Calculated properties

According to DFT-r2SCAN, Li₂CdGeO₄ (Pmn2₁) has an average linear CTE at 200 K of 6.8 10⁻⁶/K, an average linear CTE at 300 K of 9.9 10⁻⁶/K, an average linear CTE at 400 K of 11.4 10⁻⁶/K, an average linear CTE at 500 K of 12.3 10⁻⁶/K, an average linear CTE at 700 K of 13.1 10⁻⁶/K and an average linear CTE at 1000 K of 13.6 10⁻⁶/K.